Relaxed structures from a DFT study of the reaction Zn-O + H2S → Zn-SH + H-O of one molecule with one Zn-O bond in amorphous InGaZnO4

They can include metastable forms, forms that only their symmetry keeps from distorting, and reference structures, such as a clean host or a free molecule. Many lattices were held, and may come from another functional. Learned potentials proposed many of the starting structures, and made any amorphous part.

A cell of the film with the gas or its products, at a minimum along the reaction's path (15 Ga, 2 H, 15 In, 60 O, 1 S and 15 Zn atoms), relaxed in r2SCAN+rVV10:
108
Lattice="10.7623 0.0658 0.0979 0.0632 10.8061 0.1781 0.0955 0.1814 10.9394" pbc="T T T"
In 1.817 4.589 0.105
In 9.897 2.144 0.333
Ga 6.284 9.418 0.254
O 7.838 8.488 0.369
O 2.964 10.786 0.392
O 2.949 2.583 0.621
In 6.696 4.445 0.569
O 8.644 0.473 0.719
O 5.783 2.251 0.94
O 0.519 6.346 1.038
O 0.274 8.99 1.002
Ga 4.223 1.054 1.081
Ga 9.765 5.375 1.143
In 3.91 6.881 1.148
O 10.664 3.752 1.46
O 5.537 10.46 1.548
O 2.984 5.057 1.782
O 5.954 6.236 1.768
O 0.174 0.97 1.938
Zn 7.562 7.387 1.894
In 1.824 10.212 2.069
O 2.774 8.255 2.253
O 7.806 3.753 2.369
Zn 3.383 3.166 2.526
O 9.034 6.313 2.625
Zn 0.086 7.594 2.647
Ga 6.52 2.388 2.688
O 3.396 1.095 2.765
In 9.191 10.691 2.904
O 5.166 3.549 3.241
O 7.656 8.935 3.199
O 7.302 0.843 3.327
In 0.223 2.63 3.276
Zn 6.029 9.957 3.31
Zn 2.151 5.382 3.545
Zn 5.45 5.543 3.475
Ga 8.417 4.994 3.776
O 1.996 3.437 3.977
O 10.123 9.134 4.016
O 3.836 6.184 4.19
O 1.024 6.76 4.173
Zn 2.986 8.162 4.216
O 1.965 10.055 4.23
O 9.965 4.232 4.405
Ga 3.562 0.42 4.48
O 10.255 0.978 4.534
H 8.069 2.808 4.531
O 4.671 9.677 4.586
O 6.847 5.059 4.81
Ga 8.246 8.541 4.95
O 5.295 1.498 5.051
H 9.592 1.238 5.213
Zn 5.511 3.432 5.209
Zn 6.994 0.488 5.337
Ga 0.431 9.962 5.302
O 8.93 6.831 5.358
O 6.517 7.97 5.646
S 8.052 2.508 5.84
Zn 2.319 2.85 5.843
Ga 10.755 6.828 5.78
O 2.896 1.037 6.057
Zn 3.856 5.899 6.06
O 3.41 7.978 6.134
O 8.517 10.001 6.081
O 4.013 3.76 6.394
Zn 9.776 4.029 6.357
Ga 5.066 8.906 6.352
O 0.49 8.328 6.479
In 7.219 6.236 6.588
O 0.677 3.057 7.001
O 6.008 10.461 7.035
O 0.598 10.684 7.014
In 4.703 1.367 7.184
O 10.605 5.635 7.177
O 5.324 6.008 7.479
O 2.554 5.678 7.577
O 8.2 4.775 7.876
In 10.529 1.405 8.057
Ga 1.173 4.535 8.12
In 2.753 7.636 8.122
In 7.799 10.019 8.141
O 8.495 1.609 8.169
Ga 0.279 9.174 8.163
O 4.613 8.661 8.295
O 5.833 2.813 8.36
O 7.725 7.632 8.353
In 4.417 4.362 8.496
Ga 7.618 3.159 8.575
O 3.643 0.975 8.879
In 9.342 6.183 9.047
O 9.671 10.177 9.111
O 2.568 3.646 9.204
In 5.862 7.216 9.252
O 1.888 9.174 9.268
O 10.691 7.692 9.382
O 0.175 4.731 9.695
Zn 3.776 9.937 9.689
O 0.636 1.612 9.816
O 6.622 10.739 9.777
Ga 2.48 1.829 10.009
O 5.367 5.36 10.171
O 2.683 6.794 10.322
O 8.081 3.139 10.421
Zn 7.125 1.398 10.696
Ga 1.134 7.884 10.707
O 5.019 8.412 10.815
O 8.459 5.84 10.945
Zn 9.511 9.75 10.985

A cell of the film after the reaction (15 Ga, 2 H, 15 In, 60 O, 1 S and 15 Zn atoms), relaxed in r2SCAN+rVV10:
108
Lattice="10.7623 0.0658 0.0979 0.0632 10.8061 0.1781 0.0955 0.1814 10.9394" pbc="T T T"
In 1.813 4.616 0.095
O 7.864 8.477 0.253
O 3.107 10.765 0.316
O 8.691 0.451 0.585
O 3.087 2.601 0.598
In 6.577 4.387 0.792
O 0.243 9.003 0.915
O 0.466 6.341 1.031
In 3.897 6.894 1.131
Ga 4.271 0.993 1.152
Ga 9.74 5.305 1.184
O 5.76 2.18 1.251
O 10.623 3.665 1.365
O 5.612 10.405 1.501
Zn 7.631 7.314 1.749
O 2.927 5.102 1.771
O 5.93 6.284 1.819
O 0.194 0.885 1.868
In 1.806 10.182 1.916
O 2.725 8.235 2.248
Zn 3.381 3.167 2.472
O 7.704 3.723 2.58
O 3.28 1.003 2.733
O 9.04 6.241 2.67
Zn 10.815 7.583 2.743
In 9.234 10.608 2.722
Ga 6.445 2.355 3.065
O 7.638 8.805 3.111
In 0.187 2.544 3.152
O 5.046 3.724 3.234
O 7.445 0.731 3.304
Zn 6.101 9.928 3.268
Zn 2.116 5.322 3.545
Zn 5.454 5.688 3.547
O 1.954 3.38 3.896
Ga 8.401 4.962 3.872
O 10.071 9.054 3.916
O 0.985 6.688 4.229
Zn 2.783 8.029 4.234
O 1.825 9.917 4.197
O 3.771 6.164 4.259
Ga 3.29 0.155 4.365
O 9.925 4.067 4.391
O 10.264 0.937 4.503
O 4.739 9.759 4.55
Ga 8.25 8.446 4.844
O 5.856 1.874 4.915
O 6.814 5.015 4.932
H 9.636 1.265 5.179
Zn 5.289 3.683 5.182
Zn 7.219 0.451 5.259
O 8.877 6.723 5.321
Ga 0.242 9.899 5.27
H 7.593 2.959 5.513
O 6.502 7.956 5.632
Zn 2.407 2.846 5.734
Ga 10.695 6.718 5.845
O 3.199 1.114 5.869
O 8.613 9.872 6.034
Zn 3.76 5.928 6.125
O 3.384 8.094 6.124
Zn 10.007 3.828 6.29
Ga 5.062 8.958 6.286
S 8.316 2.321 6.445
O 0.277 8.296 6.445
O 3.987 3.752 6.537
In 7.163 6.253 6.643
O 6.086 10.521 6.889
O 0.769 10.643 6.924
O 0.923 3.06 6.973
In 4.882 1.448 7.086
O 10.394 5.498 7.208
O 2.255 5.864 7.364
O 5.178 6.049 7.558
In 0.147 1.302 7.977
Ga 1.178 4.57 8.115
Ga 0.257 9.168 8.101
In 7.737 9.817 8.075
O 7.827 5.005 8.192
In 2.855 7.653 8.152
O 4.693 8.736 8.272
O 5.965 2.764 8.375
O 7.666 7.687 8.358
In 4.565 4.288 8.608
O 3.65 1.059 8.701
Ga 7.74 3.24 8.717
O 9.429 2.498 8.889
O 9.634 10.324 8.901
In 9.291 6.175 9.135
O 2.622 3.771 9.211
O 1.855 9.171 9.204
In 5.865 7.159 9.307
O 10.522 7.804 9.426
Zn 3.776 10.028 9.555
O 0.217 4.825 9.699
O 6.693 10.79 9.717
O 0.879 1.463 9.9
Ga 2.646 1.879 9.997
O 5.299 5.364 10.304
O 2.647 6.828 10.287
O 7.8 3.172 10.612
Ga 1.077 7.873 10.672
O 5.031 8.386 10.796
Zn 9.514 9.766 10.791
Zn 7.047 1.382 10.897
In 9.957 2.343 10.973
O 8.396 5.827 11.051
Ga 6.4 9.586 11.091

A cell of the film after the gas was taken out (15 Ga, 15 In, 60 O and 15 Zn atoms), relaxed in r2SCAN+rVV10:
105
Lattice="10.7623 0.0658 0.0979 0.0632 10.8061 0.1781 0.0955 0.1814 10.9394" pbc="T T T"
In 1.768 4.635 0.119
Ga 6.253 9.455 0.231
In 9.866 2.117 0.289
O 2.983 10.752 0.341
In 6.667 4.35 0.396
O 7.775 8.478 0.393
O 3.098 2.528 0.607
O 8.557 0.481 0.723
O 5.854 2.301 0.92
O 0.208 8.988 0.976
Ga 4.229 1.018 1.083
O 0.412 6.33 1.064
In 3.881 6.859 1.127
Ga 9.678 5.325 1.177
O 10.594 3.708 1.499
O 5.612 10.535 1.558
O 2.948 4.987 1.803
O 5.884 6.184 1.784
O 0.135 0.931 1.917
Zn 7.454 7.389 1.941
In 1.751 10.19 1.989
O 7.755 3.774 2.281
O 2.715 8.242 2.254
Zn 3.312 3.071 2.556
O 3.313 0.99 2.73
Ga 6.569 2.384 2.662
O 8.943 6.266 2.66
Zn 10.766 7.63 2.755
In 9.117 10.716 2.895
O 7.618 9.005 3.197
In 0.086 2.511 3.358
O 5.115 3.272 3.435
Zn 5.346 5.342 3.412
Zn 6.076 10.152 3.411
O 7.267 0.958 3.572
Zn 2.065 5.282 3.553
Ga 8.329 4.895 3.759
O 1.897 3.34 3.972
O 10.059 9.087 4
O 3.771 6.027 4.187
O 0.959 6.689 4.192
Zn 2.872 7.998 4.153
O 1.743 10.059 4.246
Ga 3.265 0.18 4.393
O 4.641 9.708 4.518
O 9.917 0.987 4.556
O 9.662 3.945 4.552
O 6.794 5.02 4.785
Ga 8.25 8.576 4.928
Zn 5.612 3.388 5.328
Ga 0.123 10.101 5.299
O 8.923 6.873 5.401
Zn 8.155 1.124 5.584
O 6.542 8.007 5.625
O 3.562 1.252 5.791
Zn 2.515 2.863 5.825
Ga 10.72 6.802 5.834
O 3.448 7.961 5.979
Zn 3.889 5.869 6.071
Ga 5.06 8.956 6.247
O 8.778 9.92 6.179
O 6.74 2.266 6.36
O 4.11 3.819 6.459
Zn 9.786 3.877 6.469
In 7.184 6.244 6.531
O 0.581 8.197 6.66
O 6.097 10.398 6.903
O 0.945 3.067 6.966
O 0.753 10.629 6.98
O 10.589 5.557 7.194
O 9.047 2.193 7.299
In 5.021 1.276 7.374
O 5.327 6.018 7.482
O 2.577 5.74 7.602
O 8.114 4.774 7.737
In 2.551 7.769 7.854
In 10.802 1.429 8.019
Ga 7.572 3.029 8.139
Ga 1.24 4.551 8.111
In 7.723 9.739 8.068
O 4.46 8.705 8.21
Ga 0.133 9.207 8.198
O 7.63 7.594 8.373
In 4.443 4.359 8.539
O 3.476 0.934 8.694
O 5.83 2.754 8.802
In 9.307 6.094 9.013
O 9.556 10.385 9.032
In 5.691 7.261 9.2
O 2.589 3.69 9.274
O 1.752 9.131 9.261
O 10.391 7.812 9.502
Zn 3.634 9.906 9.639
O 0.197 4.762 9.668
O 6.621 10.717 9.676
O 0.693 1.612 9.844
Ga 2.547 1.85 9.995
O 8.224 2.979 10.065
O 5.266 5.435 10.206
O 2.598 6.81 10.387
Zn 7.07 1.464 10.534
Ga 1.031 7.856 10.69
O 4.962 8.466 10.798
O 8.425 5.728 10.901
Zn 9.433 9.748 10.93

A cell of the film with the gas or its products, at a minimum along the reaction's path (15 Ga, 2 H, 15 In, 60 O, 1 S and 15 Zn atoms), relaxed in r2SCAN+rVV10:
108
Lattice="10.7623 0.0658 0.0979 0.0632 10.8061 0.1781 0.0955 0.1814 10.9394" pbc="T T T"
In 1.664 4.785 0.103
O 2.881 10.588 0.232
In 9.895 2.023 0.343
O 3.513 2.333 0.384
O 7.699 8.425 0.367
In 6.457 4.603 0.604
O 8.511 0.448 0.763
O 6.241 2.532 0.797
Ga 4.109 0.711 1.011
O 0.106 8.96 0.984
O 0.325 6.305 1.058
In 3.827 6.943 1.058
Ga 9.568 5.257 1.188
O 10.558 3.678 1.476
O 5.701 10.625 1.531
O 3.023 5.023 1.632
O 0.14 0.904 1.922
O 5.819 6.292 1.851
Zn 7.4 7.47 1.995
In 1.66 10.137 1.968
Zn 3.442 3.082 2.194
O 2.631 8.216 2.242
O 7.855 3.943 2.412
O 3.15 0.823 2.6
Ga 6.71 2.474 2.579
O 8.916 6.356 2.615
Zn 10.665 7.597 2.737
In 9.095 10.666 2.894
O 7.551 9.038 3.212
In 0.045 2.517 3.335
O 5.144 3.32 3.268
Zn 2.02 5.309 3.354
Zn 6.054 10.257 3.443
O 7.221 1.007 3.544
O 1.984 3.37 3.495
Zn 5.333 5.413 3.486
Ga 8.423 5.063 3.89
O 10.003 9.01 4.02
O 0.929 6.659 4.146
O 3.682 5.942 4.188
Zn 2.729 7.96 4.158
Ga 3.281 0.091 4.295
O 1.72 9.945 4.34
O 9.836 0.885 4.433
O 4.602 9.559 4.402
O 9.802 4.063 4.577
O 6.786 5.016 4.798
H 1.626 1.187 4.892
Ga 8.189 8.511 4.907
Zn 3.078 3.078 5.14
Zn 5.715 3.338 5.184
O 8.86 6.758 5.309
O 4.032 1.34 5.366
Zn 8.095 1.048 5.485
Ga 10.804 10.097 5.452
O 6.484 7.918 5.597
Ga 10.679 6.78 5.782
S 1.235 2.081 5.866
O 3.383 7.902 5.967
Zn 3.853 5.858 6.083
Ga 4.994 8.886 6.173
O 8.667 9.839 6.158
O 6.634 2.186 6.315
O 4.246 3.857 6.412
Zn 9.781 3.879 6.513
In 7.116 6.196 6.568
O 0.493 8.215 6.589
H 1.84 1.314 6.79
O 8.937 2.102 6.941
O 5.985 10.324 6.858
O 0.398 10.64 7.103
O 10.552 5.637 7.209
In 4.976 1.274 7.29
O 5.267 6.012 7.525
O 0.495 3.078 7.576
O 2.542 5.7 7.604
O 8.094 4.709 7.699
In 2.441 7.737 7.836
Ga 7.552 2.929 7.942
In 7.595 9.7 8.03
Ga 1.169 4.623 8.204
O 4.345 8.693 8.182
In 10.274 1.376 8.329
Ga 10.746 9.231 8.289
O 7.554 7.553 8.359
O 3.339 0.955 8.497
In 4.435 4.331 8.578
O 5.867 2.751 8.791
In 9.217 6.07 9.005
O 9.355 10.285 9.092
In 5.596 7.302 9.185
O 1.621 9.123 9.197
O 2.557 3.746 9.374
O 10.274 7.799 9.501
Zn 3.501 9.915 9.498
O 8.65 2.447 9.576
O 6.526 10.74 9.63
O 0.132 4.905 9.734
O 0.72 1.446 9.947
Ga 2.519 1.861 9.894
O 5.121 5.536 10.244
O 2.508 6.907 10.339
Zn 7.075 1.552 10.38
Ga 0.92 7.876 10.667
O 4.937 8.521 10.79
O 8.346 5.541 10.852
Zn 9.338 9.721 10.973
Ga 6.34 9.673 11.128

A cell of the film with the gas or its products, at a minimum along the reaction's path (15 Ga, 2 H, 15 In, 60 O, 1 S and 15 Zn atoms), relaxed in r2SCAN+rVV10:
108
Lattice="10.7623 0.0658 0.0979 0.0632 10.8061 0.1781 0.0955 0.1814 10.9394" pbc="T T T"
In 9.83 1.891 0.209
O 7.675 8.379 0.3
O 2.746 10.51 0.314
O 3.616 2.255 0.433
In 1.836 4.75 0.381
O 8.456 0.296 0.622
In 6.45 4.698 0.686
O 6.355 2.594 0.771
O 0.086 8.85 0.953
Ga 4.018 0.567 1.064
Ga 9.561 5.221 1.139
In 3.905 7.112 1.095
O 0.353 6.197 1.159
O 5.689 10.619 1.492
O 9.634 3.435 1.556
O 0.044 0.842 1.821
O 3.422 5.193 1.868
O 5.77 6.446 1.981
Zn 7.402 7.494 1.983
In 1.539 10.086 1.997
Zn 3.337 2.936 2.244
O 1.486 3.655 2.252
O 2.63 8.228 2.309
Ga 6.554 2.451 2.587
O 7.249 4.169 2.627
O 8.865 6.312 2.606
O 3.097 0.792 2.658
Zn 10.562 7.512 2.766
In 9.036 10.654 2.799
O 7.517 9.057 3.201
In 10.636 2.627 3.278
Zn 5.08 5.154 3.328
O 4.936 2.984 3.414
Zn 2.027 5.235 3.36
Zn 6.031 10.276 3.396
O 7.239 1.013 3.475
Ga 8.208 5.117 3.933
O 9.962 8.996 3.958
H 2.807 2.699 4.165
O 0.944 6.608 4.203
Zn 2.445 8.06 4.202
O 1.578 9.895 4.285
Ga 3.054 0.112 4.406
O 9.783 0.917 4.371
O 4.591 9.805 4.435
O 9.653 4.116 4.51
O 3.486 4.922 4.675
S 1.785 2.159 4.847
O 6.528 5.127 4.903
Ga 8.172 8.556 4.894
Zn 5.436 3.434 5.324
O 8.839 6.788 5.313
Zn 8.069 1.209 5.388
Ga 10.701 10.197 5.401
O 6.483 8.049 5.674
Ga 10.649 6.801 5.829
O 3.481 7.821 5.779
Zn 4.119 6.019 6.046
O 8.819 9.833 6.143
Ga 4.969 9.116 6.173
O 6.657 2.288 6.269
Zn 2.481 3.781 6.271
Zn 9.933 3.986 6.414
O 3.485 10.905 6.443
In 7.123 6.272 6.591
O 0.576 8.225 6.59
H 2.573 0.182 6.753
O 9.084 2.243 6.791
O 6.145 10.461 6.825
O 4.193 3.226 6.882
O 0.648 10.752 6.979
O 0.834 3.221 7.325
O 10.555 5.699 7.31
In 5.076 1.283 7.466
O 2.525 5.592 7.513
O 5.276 5.897 7.556
O 8.116 4.788 7.705
In 2.493 7.68 7.675
Ga 7.669 2.984 7.861
In 7.71 9.744 7.987
In 10.488 1.509 8.111
O 4.38 8.647 8.056
Ga 0.137 9.251 8.146
Ga 1.148 4.658 8.435
O 7.57 7.602 8.355
In 4.544 4.25 8.749
O 3.571 0.916 8.811
O 6.069 2.771 8.87
In 9.199 6.118 9.04
O 9.519 10.35 8.974
O 1.741 9.017 9.126
In 5.624 7.333 9.159
O 8.761 2.391 9.397
O 2.591 3.818 9.548
O 10.304 7.843 9.503
Zn 3.533 9.848 9.56
O 6.62 10.765 9.551
O 0.766 1.566 9.823
O 0.123 4.896 9.935
Ga 2.563 1.879 9.985
Zn 7.093 1.638 10.305
O 5.166 5.61 10.272
O 2.538 6.843 10.459
Ga 0.937 7.778 10.678
O 4.927 8.648 10.689
Zn 9.368 9.61 10.838
O 8.298 5.658 10.861
Ga 6.418 9.747 11.068

A cell of the film after the reaction (15 Ga, 2 H, 15 In, 60 O, 1 S and 15 Zn atoms), relaxed in r2SCAN+rVV10:
108
Lattice="10.7623 0.0658 0.0979 0.0632 10.8061 0.1781 0.0955 0.1814 10.9394" pbc="T T T"
In 9.858 1.888 0.207
O 7.705 8.383 0.292
O 2.776 10.533 0.297
In 1.906 4.736 0.382
O 3.582 2.306 0.48
O 8.483 0.294 0.604
O 6.37 2.593 0.746
In 6.487 4.697 0.658
O 0.122 8.847 0.942
Ga 4.054 0.608 1.028
Ga 9.598 5.227 1.125
O 0.398 6.187 1.147
In 3.931 7.139 1.089
O 9.68 3.442 1.535
O 5.712 10.633 1.468
O 0.063 0.842 1.817
O 3.419 5.25 1.876
O 5.8 6.439 1.955
Zn 7.428 7.491 1.97
In 1.571 10.102 1.982
O 1.51 3.655 2.3
O 2.664 8.263 2.305
Zn 3.287 2.846 2.396
O 3.145 0.778 2.638
Ga 6.569 2.459 2.563
O 7.294 4.163 2.595
O 8.897 6.318 2.587
Zn 10.591 7.52 2.745
In 9.043 10.652 2.784
O 7.523 9.059 3.188
In 10.624 2.624 3.277
Zn 5.073 5.143 3.284
O 4.966 3.001 3.405
Zn 2.037 5.26 3.355
Zn 6.041 10.288 3.374
O 7.25 1.021 3.454
Ga 8.223 5.124 3.91
O 9.975 8.995 3.938
O 0.967 6.638 4.194
Zn 2.467 8.089 4.196
O 1.599 9.921 4.285
Ga 3.084 0.147 4.399
O 9.774 0.899 4.358
O 4.617 9.836 4.441
O 9.665 4.124 4.495
O 3.505 4.943 4.662
S 1.78 2.13 4.792
O 6.548 5.14 4.875
Ga 8.18 8.557 4.88
Zn 5.468 3.442 5.301
O 8.861 6.797 5.298
Zn 8.083 1.215 5.375
Ga 10.705 10.171 5.386
O 6.5 8.054 5.67
H 1.169 1.448 5.795
Ga 10.669 6.828 5.815
O 3.502 7.845 5.772
Zn 4.154 6.046 6.024
Zn 2.544 3.777 6.139
O 8.842 9.819 6.137
Ga 4.996 9.132 6.168
O 6.692 2.304 6.252
Zn 9.986 3.997 6.391
O 3.507 10.926 6.447
In 7.156 6.273 6.574
O 0.585 8.265 6.57
H 2.613 0.171 6.786
O 9.12 2.261 6.776
O 6.18 10.477 6.811
O 4.221 3.229 6.857
O 0.655 10.798 6.959
O 0.903 3.228 7.274
O 10.601 5.713 7.284
In 5.109 1.297 7.452
O 2.578 5.612 7.493
O 5.313 5.908 7.534
O 8.16 4.799 7.687
In 2.525 7.69 7.672
Ga 7.7 3.001 7.838
O 4.417 8.66 8.048
In 7.735 9.739 7.977
In 10.49 1.538 8.131
Ga 0.165 9.269 8.141
O 7.606 7.603 8.344
Ga 1.214 4.657 8.398
In 4.572 4.262 8.712
O 3.623 0.94 8.823
O 6.104 2.784 8.848
In 9.254 6.117 9.022
O 9.547 10.363 8.964
In 5.657 7.333 9.147
O 1.775 9.042 9.099
O 8.791 2.407 9.39
O 2.636 3.828 9.528
O 10.338 7.857 9.495
O 6.654 10.769 9.538
Zn 3.571 9.863 9.552
O 0.797 1.587 9.815
O 0.186 4.912 9.899
Ga 2.596 1.902 9.985
O 5.198 5.607 10.249
Zn 7.121 1.644 10.282
O 2.576 6.855 10.442
Ga 0.969 7.766 10.672
O 4.961 8.656 10.676
O 8.342 5.658 10.84
Zn 9.402 9.603 10.826
Ga 6.451 9.754 11.056

A cell of the film after the gas was taken out (15 Ga, 15 In, 60 O and 15 Zn atoms), relaxed in r2SCAN+rVV10:
105
Lattice="10.7623 0.0658 0.0979 0.0632 10.8061 0.1781 0.0955 0.1814 10.9394" pbc="T T T"
In 1.582 4.698 0.107
In 9.921 1.976 0.231
O 7.649 8.45 0.333
O 2.802 10.59 0.372
O 3.412 2.389 0.513
In 6.434 4.618 0.563
O 8.52 0.444 0.71
O 6.259 2.554 0.784
O 0.209 6.233 0.975
O 0.069 8.909 0.953
Ga 4.038 0.758 1.101
In 3.778 6.844 1.054
Ga 9.462 5.179 1.256
O 10.557 3.626 1.424
O 5.657 10.666 1.503
O 2.861 4.909 1.746
O 0.143 0.88 1.862
O 5.775 6.281 1.85
Zn 7.351 7.509 1.972
In 1.607 10.052 2.018
O 2.633 8.16 2.246
O 7.848 4.024 2.374
Zn 3.359 3.028 2.474
Ga 6.73 2.519 2.568
O 8.86 6.399 2.617
Zn 10.636 7.545 2.696
O 3.226 0.972 2.755
In 9.105 10.69 2.856
O 7.541 9.079 3.188
In 0.089 2.482 3.297
O 5.176 3.289 3.327
Zn 6.057 10.312 3.402
O 7.284 1.049 3.512
Zn 2.002 5.184 3.538
Zn 5.338 5.377 3.494
O 1.92 3.255 3.948
Ga 8.383 5.111 3.909
O 10.004 9.039 3.973
O 0.92 6.654 4.13
Zn 2.754 7.894 4.132
O 3.692 5.921 4.21
O 1.688 9.983 4.259
Ga 3.198 0.125 4.397
O 9.907 0.945 4.441
O 9.828 4.107 4.42
O 4.631 9.715 4.444
O 6.767 4.995 4.836
Ga 8.201 8.553 4.88
Zn 5.529 3.33 5.261
O 8.866 6.791 5.303
Ga 10.823 10.142 5.408
Zn 8.114 1.108 5.457
O 6.502 7.953 5.569
O 3.519 1.164 5.82
Zn 2.478 2.776 5.838
Ga 10.684 6.81 5.774
O 3.416 7.942 5.913
Zn 3.84 5.789 6.091
O 8.724 9.895 6.123
Ga 5.02 8.938 6.16
O 6.636 2.198 6.314
Zn 9.958 3.897 6.314
O 4.086 3.74 6.501
In 7.12 6.234 6.565
O 0.5 8.256 6.563
O 9.048 2.258 6.84
O 6.059 10.353 6.839
O 0.944 3.036 7.003
O 0.591 10.718 6.997
O 10.59 5.578 7.133
In 5.023 1.233 7.389
O 5.265 5.989 7.504
O 2.541 5.756 7.59
O 8.089 4.778 7.711
In 2.473 7.789 7.764
Ga 7.631 2.987 7.906
In 7.666 9.713 8.015
In 10.497 1.492 8.092
Ga 1.243 4.538 8.086
O 4.37 8.715 8.151
Ga 10.831 9.315 8.247
O 7.55 7.584 8.349
In 4.473 4.319 8.591
O 3.592 0.902 8.798
O 5.959 2.797 8.807
In 9.269 6.031 8.989
O 9.461 10.358 9.008
In 5.595 7.327 9.162
O 1.662 9.105 9.199
O 2.588 3.73 9.333
O 10.292 7.798 9.412
O 8.714 2.416 9.467
O 0.144 4.723 9.577
Zn 3.52 9.852 9.643
O 6.594 10.751 9.6
O 0.767 1.549 9.786
Ga 2.574 1.881 9.956
Zn 7.091 1.604 10.328
O 5.073 5.583 10.255
O 2.463 6.835 10.389
Ga 0.878 7.819 10.639
O 8.344 5.513 10.821
O 4.873 8.54 10.781
Zn 9.314 9.722 10.892
Ga 6.29 9.711 11.096
